Simulation summary

Within PET-OMat-S (machine-learned potential), RhAl [R-3m, no. 166] is found to have a bulk modulus of 167 GPa.
Within DFT-PBEsol, B1 BaTe is found to have a bulk modulus of 32 GPa. Measurements on BaTe (Fm-3m) find a bulk modulus of 30.5 GPa (rock-salt).
Zr3TiPt4Si4 [Pm, no. 6] was studied in PET-MAD-S 1.6 (machine-learned potential), where its bulk modulus equals 171 GPa.
Hg3SeTe2 [Imm2, no. 44] was studied in PET-OMat-S (machine-learned potential), where its bulk modulus equals 37 GPa.